diamond cubic Si (space group Fd-3m), Rh on Si's site, charge 0, spin 1/2, about C3v symmetry, nucleus: Rh with 4 Si at 2.30 to 2.34 Å, part of the defect, 2.34 Å from the atom with the most spin
functional: r2SCAN on HSE06 geometries
remark: transition-metal guests' couplings missed their lab check; sensitive to the k-mesh; the orbital term is left out, and may be large
isotropic ¹⁰³Rh hyperfine coupling a: 1.91 MHz
axial ¹⁰³Rh hyperfine coupling b (A∥ = a + 2b): -16.5 MHz